Computed values

Within r2SCAN meta-GGA, a germanium substitutional on silicon in Ti3SiN2 [P63/mmc] (site fraction 1/8) is found to have a substitution energy E_sub of 0.11 eV.
Sc3Sn5 intermetallic [P-62m] was studied in PET-OMAD-S (machine-learned potential), where its mean atomic volume equals 23.2 A^3/atom.
The (110) facet of Ni2CuAl3 intermetallic [P4/mmm] (8.2 Å slab) was studied in rev-vdW-DF2 (remark: doubtful: it includes the strain energy of another functional's geometry), where its γ_surf equals 1.58 J/m2.
Within GGA-PBEsol, a neutral cadmium-site vacancy (site 6 of 6) in MgCd6Se6Te [R3m] (supercell size: 42 atoms, reference: pure elements) is found to have a defect formation enthalpy ΔHf of 3.37 eV.
Within GGA-PBEsol, PtNi3 intermetallic [I4/mmm] is found to have a D(E) averaged from about 0.2 eV below to about 0.2 eV above EF of 1.534 states/eV per atom, a spin polarization ratio near the Fermi energy of -67.22 % and a maximum site-projected spin moment of 0.732 μB.
A tellurium substitutional on selenium (site 2 of 2) in Ag2CdSnSSe3 [Cm] (site fraction 1/12) was studied in HSE06 hybrid DFT, where its substitution energy E_sub equals 0.36 eV.
Within GGA-PBEsol, strontium yttrium silver selenide (Sr2YAgSe4) [P2/m] is found to have a bulk modulus of 56 GPa.
Within optB88-vdW, the Ge3SiC (010) surface [Cm] (3.7 Å slab) is found to have a theoretical Eg of 0.72 eV.
Within DFT-LDA, the (100) facet of Ti3MoIr2 intermetallic [Cmmm] (8.7 Å slab) is found to have a D(E) averaged from about 0.2 eV below to about 0.2 eV above EF of 0.773 states/eV per atom.
The (11-20) facet of rubidium lithium yttrium chloride (RbLi2YCl6) [R-3] (9.7 Å slab) was studied in HSE06 hybrid DFT, where its IP equals 8.15 eV.
Zr4PtGa3 [Pmm2] was studied in HSE06 hybrid DFT, where its D(E) averaged from about 0.4 eV below to about 0.4 eV above EF equals 0.496 states/eV per atom.
The (100) facet of gold tin phosphide (AuSn5P4) [I4/mmm] (5.9 Å slab) was studied in HSE06 hybrid DFT, where its theoretical Eg equals 0.00 eV.